| Crystal | Space group | System | Theory | Remark | Result |
|---|---|---|---|---|---|
| ZrHfO4 | #7 | W–Ga complex (W_Hf–Ga_Hf), polar orthorhombic phase, Hf and Zr in alternate (001) planes, charge +1, atom: W with 7 O at 1.84 to 2.23 Å, part of the defect | PBEsol ΔSCF on r2SCAN geometries | such values missed their lab check, which had only other elements | W 4f XPS chemical shift vs. W on the Hf site (q = +2) -0.28 eV |
| monoclinic-phase HfO2(010) capacitor with W(110) electrodes and 5.6 excess O atoms per nm² | - | W atom (bonded to 1 H at 1.86 Å and 10 W at 2.66 to 3.23 Å; bonded to the added H; 2.1 Å into the electrode from the electrode's outer plane) at interstitial H (3.3 Å into the electrode from the electrode's outer plane) in a stack | r2SCAN ΔSCF | atoms' shifts narrowly missed their lab check; one small model of the interface | W 4f binding energy shift with respect to the same atom without the defect 0.11 eV |